At the DFT (PBE) level, CsPt2Se3 (cesium platinum selenide) (space group R-3m) (at 4 GPa) shows a volume strain εV of -12.17 %. According to DFT (PBEsol), intermetallic LaAuAl3 (space group I4mm) (at 6 GPa) has a volume strain εV of -5.553 %. At the DFT (PBE) level, SrTi2ZrO6 (strontium titanium zirconium oxide) (space group P4/mmm) (at 4 GPa) shows a volume strain εV of -2.148 %. At the DFT (PBEsol) level, YInN2 (yttrium indium nitride) (space group P-3m1) (at 8 GPa) shows a volume strain εV of -4.148 %. According to PBE+D3(BJ), Ti2CS2 (space group I4/mmm) (at 6 GPa) has a volume strain εV of -10.15 %. According to DFT (PBEsol), intermetallic YHf2Zr (space group P-6m2) (at 1.5 GPa) has a volume strain εV of -1.691 %. According to DFT (PBEsol), Sr2ZrRuO6 (strontium zirconium ruthenium oxide) (space group I4/m) (at 4.5 GPa) has a volume strain εV of -2.439 %. According to PBE+D3(BJ), ordered BiSbS1.5Se1.5 (space group R3m) (at 1 GPa) has a volume strain εV of -2.451 %. According to DFT (PBEsol), chromium nitride (space group I4/mmm) (at 2.5 GPa) has a volume strain εV of -0.903 %. According to DFT (PBE), Cd3HgZn2Te6 (cadmium mercury zinc telluride) (space group P3m1) (at 4.5 GPa) has a volume strain εV of -9.207 %. According to DFT (PBEsol), intermetallic ZrRuBi (space group P-62m) (at 8 GPa) has a volume strain εV of -4.457 %. At the PBE+D3(BJ) level, Ca2CdSnCl8 (calcium cadmium tin chloride) (space group P4mm) (at 4.5 GPa) shows a volume strain εV of -11.95 %.